{"compound": "cubic ordered Mg0.75Cd0.25", "space_group": "Pm-3m, cubic", "system": "(1 1 1) slab, 7.6 Å film", "method": "DFT-PBEsol", "density of states within about 0.2 eV of the Fermi energy [states/eV per atom]": 0.561}
{"compound": "TiTaC2", "space_group": "R-3m", "system": "(11-20) surface, 6.2 Å film", "method": "DFT-PBEsol", "density of states within about 0.2 eV of the Fermi energy [states/eV per atom]": 0.599}
{"compound": "hexagonal ordered Sn0.5Ge0.5", "space_group": "P63/mmc, hexagonal", "system": "(10-10) slab, 17.8 Å film", "method": "DFT (LDA)", "remark": "doubtful", "density of states within about 0.2 eV of the Fermi energy [states/eV per atom]": 0.451}
{"compound": "monoclinic WAs2", "space_group": "C2/m, monoclinic", "system": "(1 0 0) slab, 16.0 Å film", "method": "revPBE", "density of states within about 0.2 eV of the Fermi energy [states/eV per atom]": 0.588}
{"compound": "AuGa2", "system": "(111) film, about 14 Å thick", "method": "PW91", "remark": "doubtful", "density of states within about 0.2 eV of the Fermi energy [states/eV per atom]": 0.344}
{"compound": "PtSn4-type IrSn4", "method": "DFT-r2SCAN", "remark": "doubtful", "density of states within about 0.2 eV of the Fermi energy [states/eV per atom]": 0.401}
{"compound": "CoAgAl2", "system": "(110) film, about 8 Å thick (on the ordered crystal's own axes), with In for the outermost Al", "method": "DFT-PBEsol", "remark": "doubtful", "density of states within about 0.2 eV of the Fermi energy [states/eV per atom]": 0.499}
{"compound": "ordered W0.5Mo0.5Si2", "system": "(100) film, about 8 Å thick ({001} on the underlying tetragonal axes), with As for the outermost Si", "method": "DFT-PBEsol", "density of states within about 0.2 eV of the Fermi energy [states/eV per atom]": 0.720}
{"compound": "NbMo2", "system": "(10-10) film, about 12 Å thick ({211} on the underlying cubic axes), with Re for the outermost Mo", "method": "DFT-r2SCAN", "remark": "doubtful", "density of states within about 0.2 eV of the Fermi energy [states/eV per atom]": 0.721}
{"compound": "tetragonal ZrMoTe8", "space_group": "P422, tetragonal", "system": "(1 0 0) slab, 6.5 Å film", "method": "DFT-PBE", "density of states within about 0.2 eV of the Fermi energy [states/eV per atom]": 0.779}
{"compound": "tetragonal RuCuAl4", "space_group": "I422, tetragonal", "method": "DFT (LDA)", "density of states within about 0.2 eV of the Fermi energy [states/eV per atom]": 0.514}
{"compound": "tetragonal HfPdBi", "space_group": "I4mm, tetragonal", "system": "(1 1 0) slab, 11.9 Å film", "method": "DFT-PBEsol", "density of states within about 0.2 eV of the Fermi energy [states/eV per atom]": 0.721}
{"compound": "orthorhombic PdPtSi2", "space_group": "Pmn21, orthorhombic", "system": "(1 0 0) slab, 5.4 Å film", "method": "DFT-r2SCAN", "density of states within about 0.2 eV of the Fermi energy [states/eV per atom]": 0.384}
{"compound": "tetragonal LaCuSb2", "space_group": "P4/nmm, tetragonal", "method": "PBE+D3", "density of states within about 0.2 eV of the Fermi energy [states/eV per atom]": 0.307}
{"compound": "Ti2SnN3Br", "space_group": "P4/mmm", "system": "(110) surface, 6.5 Å film", "method": "DFT-PBE", "density of states within about 0.2 eV of the Fermi energy [states/eV per atom]": 0.311}
{"compound": "NbC", "system": "(001) film, about 9 Å thick", "method": "DFT-PBE", "density of states within about 0.2 eV of the Fermi energy [states/eV per atom]": 0.406}
{"compound": "PdTe2", "system": "(10-10) film, about 10 Å thick, with Se for the outermost Te", "method": "DFT (LDA)", "density of states within about 0.2 eV of the Fermi energy [states/eV per atom]": 0.406}
{"compound": "hcp Ru", "space_group": "P63/mmc", "system": "(10-10) surface, 9.4 Å film", "method": "DFT (LDA)", "density of states within about 0.2 eV of the Fermi energy [states/eV per atom]": 1.298}
{"compound": "3R-TaS2", "space_group": "R3m", "system": "sheet, 4 layers", "method": "DFT (LDA)", "density of states within about 0.2 eV of the Fermi energy [states/eV per atom]": 0.749}
{"compound": "CrPAs", "space_group": "C2/m", "system": "(100) surface, 10.9 Å film", "method": "DFT-r2SCAN", "remark": "doubtful", "density of states within about 0.2 eV of the Fermi energy [states/eV per atom]": 0.461}
{"compound": "cubic NaTl", "space_group": "Fd-3m, cubic", "system": "(0 0 1) slab, 17.3 Å film", "method": "DFT-PBEsol", "remark": "doubtful", "density of states within about 0.2 eV of the Fermi energy [states/eV per atom]": 0.549}
{"compound": "AcH2", "space_group": "Fm-3m", "system": "(111) surface, 13.5 Å film", "method": "r²SCAN+rVV10", "density of states within about 0.2 eV of the Fermi energy [states/eV per atom]": 0.306}
{"compound": "rock-salt InP", "system": "(1 1 0) slab, 9.8 Å film", "method": "DFT-PBEsol", "density of states within about 0.2 eV of the Fermi energy [states/eV per atom]": 0.544}
{"compound": "hexagonal NbSeTe", "space_group": "P63mc, hexagonal", "system": "sheet, 3 layers", "method": "rev-vdW-DF2", "density of states within about 0.2 eV of the Fermi energy [states/eV per atom]": 1.026}
{"compound": "GeGa2Te4", "space_group": "R3m", "method": "DFT (LDA)", "remark": "doubtful", "density of states within about 0.2 eV of the Fermi energy [states/eV per atom]": 0.301}
{"compound": "orthorhombic CaBi2", "space_group": "Cmcm, orthorhombic", "system": "(0 0 1) slab, 4.5 Å film", "method": "PBEsol+D3(BJ)", "remark": "doubtful", "density of states within about 0.2 eV of the Fermi energy [states/eV per atom]": 0.884}
{"compound": "Ag", "system": "(1 1 1) slab, 4.8 Å film", "method": "DFT-PBEsol", "remark": "doubtful", "density of states within about 0.2 eV of the Fermi energy [states/eV per atom]": 0.304}
{"compound": "hexagonal CoCu", "space_group": "P-6m2, hexagonal", "system": "(11-20) slab, 6.1 Å film", "method": "DFT-PBEsol", "density of states within about 0.2 eV of the Fermi energy [states/eV per atom]": 1.122, "electron spin polarization in an energy window around E_F [%]": -74.38, "largest single-site spin moment (m_max) [Bohr magnetons]": 1.808}
{"compound": "rock-salt LaSb", "space_group": "Fm-3m, cubic", "system": "(0 0 1) slab, 9.7 Å film", "method": "DFT-PBE", "remark": "doubtful", "density of states within about 0.2 eV of the Fermi energy [states/eV per atom]": 0.116}
{"compound": "TiSi2-type TiGe2", "system": "(1 0 0) slab, 3.7 Å film", "method": "DFT-r2SCAN", "density of states within about 0.2 eV of the Fermi energy [states/eV per atom]": 0.615}
{"compound": "IrPd2NiSi2", "space_group": "P3m1", "system": "(11-20) surface, 5.9 Å film", "method": "DFT-PBEsol", "density of states within about 0.2 eV of the Fermi energy [states/eV per atom]": 0.504}
{"compound": "Sc3Al", "space_group": "Pm-3m", "method": "DFT (LDA)", "density of states within about 0.2 eV of the Fermi energy [states/eV per atom]": 1.377, "mean carrier speed at the Fermi energy [10⁵ m/s]": 2.329}